With DFT (r2SCAN), we obtain for the (100) surface plane of cubic NbV2O7 (space group Pa-3) (outermost layer O, subsurface V) a WF of 5.75 eV. Calculations on the (011) surface plane of orthorhombic Ti3Ta3Si4 (space group Amm2) (outermost layer Ta, subsurface Si and Ti) with DFT (r2SCAN) yield a WF of 3.55 eV. With DFT (r2SCAN), we obtain for the (110) surface plane of tetragonal HfZr2Si2 (space group P4/mbm) (outermost layer half a layer of Si, subsurface Zr2Si2) a WF of 4.53 eV. Calculations on the (001) surface plane of tetragonal BaIrSn3 (space group I4mm) (outermost layer Ir, subsurface 2 Sn) with DFT (r2SCAN) yield a WF of 4.94 eV.